Q: What does rev-vdW-DF2 give for an adsorbed layer of N,N'-dimethylacetamidinate (Me-amd) ligands on ruthenium (0001) (1.59 nm² cell, Me-amd: N,N'-dimethylacetamidinate)?
A: The work function (0.6 per nm²) is 4.25 eV, the mean Bader charge per adsorbate (0.6 per nm²) is -0.32 e, the work function (1.3 per nm²) is 3.50 eV, the mean Bader charge per adsorbate (1.3 per nm²) is -0.38 e, the work function (1.9 per nm²) is 3.10 eV and the mean Bader charge per adsorbate (1.9 per nm²) is -0.43 e.

Q: What does RPBE on rescaled r2SCAN geometries give for a free-standing 3 nm thick (100) film of Mo (space group Im-3m) (19 atomic layers) (remark: this method missed its lab check on elements' work functions)?
A: The work function is 3.64 eV.